F2 on clean Ru(0001), coverage 0.99 per nm², reacted: split into 2 × F (on Ru), 1 F-F bond opened / rev-vdW-DF2 / shortest bond from adsorbate F to surface Ru 2.21 Å